Computed values

[rev-vdW-DF2] CH3CHOH* on Ru(0001) at an acac precoverage of 2.5 nm⁻², 1.59 nm² cell, acac: acetylacetonate: shortest C–Ru bond length between adsorbate and surface = 2.16 Å, shortest O–Ru bond length between adsorbate and surface = 2.20 Å, d_max(C-H) within the adsorbate = 1.11 Å, length of the C–C bond in the adsorbed state = 1.51 Å, C-O bond length of the adsorbed species = 1.48 Å, O-H bond length of the adsorbed species = 1.01 Å
[rev-vdW-DF2] CH2C(CH)O adsorbed on Al/Ru-terminated RuAl(110): shortest C–Ru bond length between adsorbate and surface = 2.05 Å, shortest C–Al bond length between adsorbate and surface = 2.44 Å, shortest O–Al bond length between adsorbate and surface = 1.83 Å, d_max(C-H) within the adsorbate = 1.10 Å, longest intra-adsorbate C-C bond length = 1.47 Å, C-O bond length of the adsorbed species = 1.35 Å